Q: What does scalar-relativistic r2SCAN give for an isolated neutral Be–Tc atom pair (lowest electronic state found, unrestricted calculation)?
A: The difference between the numbers of majority- and minority-spin electrons at 0.1 Å is 1, the difference between the numbers of majority- and minority-spin electrons at 0.125 Å is 1, the difference between the numbers of majority- and minority-spin electrons at 0.15 Å is 1, the difference between the numbers of majority- and minority-spin electrons at 0.2 Å is 1, the difference between the numbers of majority- and minority-spin electrons at 0.25 Å is 1 and the difference between the numbers of majority- and minority-spin electrons at 0.3 Å is 1.

Q: What does scalar-relativistic Hartree-Fock give for an isolated neutral H–Rh atom pair (lowest electronic state found, unrestricted calculation) (remark: unlike r2SCAN's)?
A: The difference between the numbers of majority- and minority-spin electrons at 0.05 Å is 2, the difference between the numbers of majority- and minority-spin electrons at 0.07 Å is 2, the difference between the numbers of majority- and minority-spin electrons at 0.1 Å is 2, the difference between the numbers of majority- and minority-spin electrons at 0.125 Å is 2, the difference between the numbers of majority- and minority-spin electrons at 0.15 Å is 2 and the difference between the numbers of majority- and minority-spin electrons at 0.2 Å is 2.